Simulation summary

r2SCAN run on fluorine solute at the Σ7 CSL symmetric tilt boundary (321)[-111] in fcc copper, Cu substitutional site, 0.7 Å off the boundary plane, 1 solute/0.96 nm² (remark: this method missed its lab check) finished: energy change on moving the solute from a substitutional site in bulk Cu to the segregation site = -0.90 eV